## missing oxygen atom in an amorphous InGaZnO4 network quenched at 3 K/ps, 168-atom sample no. 4
HISS + transition-state theory with r2SCAN prefactors results
remark: a learned potential made the glass; not checked against measurements
log10 of the defect's diffusivity in cm²/s (charge +2, at 100 °C): -29.3
log10 of the defect's diffusivity in cm²/s (charge +2, at 200 °C): -23.2
log10 of the defect's diffusivity in cm²/s (charge +2, at 300 °C): -19.2
log10 of the defect's diffusivity in cm²/s (charge +2, at 400 °C): -16.5